[r2SCAN+rVV10] inverse perovskite Pr₃InN: calculated density = 7.07 g/cm³, signed distance to the hull of all other phases (positive above) = -104 meV atom⁻¹, DOS(EF) = 0.35 per eV per atom
[r2SCAN] O3 S2 Sm2 V2 in I4/mmm, no. 139: calculated density = 6.24 g/cm³
[r2SCAN] Ga1 Os1 Y1 in Pnma, no. 62: magnetization M = 0.00 μ_B/atom
[r2SCAN with independent particles and HSE06's gap, where absorption reaches 1 per μm] I1 Te1 Y1 in Pmmn, no. 59, gap: HSE06, wavelength: 589, thickness: 500 (remark: by direct transitions alone, 0.79 eV above the indirect gap): E(α = 1 μm⁻¹) = 2.75 eV
[r2SCAN+U+rVV10] NaMnPO₄·H₂O in P2₁, no. 4: calculated density = 3.23 g/cm³, signed distance to the hull of all other phases (positive above) = 33 meV atom⁻¹
[r2SCAN] As1 Na3 in Fm3̄m, no. 225: modulus of rigidity = 15.5 GPa, elastic modulus (E) = 39 GPa
[r2SCAN+rVV10] Bi8 S3 in R3̄m, no. 166: ΔEf = -0.17 eV atom⁻¹
[r2SCAN] Rb1 Sn2 in P6₃/mmc, no. 194: magnetization M = 0.00 μ_B/atom
[HSE06] Cl6 Cu2 Re1 in R3̄, no. 148: calculated band-gap energy = 2.14 eV
[r2SCAN+rVV10] Pb2Bi2O4Te in C2/m: magnetization M = 0.00 μ_B/atom
[r2SCAN] In4 Lu1 in C2/m, no. 12, spin-unpolarized: mean atomic volume = 24.4 Å^3/atom
[HSE06] As2 Cs2 La1 Na1 in Ibam, no. 72: calculated band-gap energy = 1.75 eV
[r2SCAN+rVV10] Ag3 In1 Te4 Tl2 in Pmc2₁, no. 26: calculated density = 7.62 g/cm³, signed distance to the hull of all other phases (positive above) = 41 meV atom⁻¹, cohesion energy = 2.94 eV atom⁻¹
[r2SCAN] C1 Fe2 Ga2 La2 in C2/m, no. 12: mean atomic volume = 19.3 Å^3/atom
[PBEsol, at 300 K with vibrations] Al2 Rh2 V1 in P4mm, no. 99: finite-temperature volume V at 300 K (DFT-PBEsol, vibrations included) = 13.27 Å^3/atom
[PBE] Mn in P6/mmm, no. 191: magnetization M = 0.00 μ_B/atom